First-principles data

r2SCAN meta-GGA run on Mo2Co3Pt in P-6m2 finished: ΔEf = 0.18 eV atom⁻¹
GGA-PBEsol run on ScTaN2O in Fmm2, no. 42 (remark: doubtful) finished: hole conductivity effective mass (directional harmonic mean) = 1.314 m_0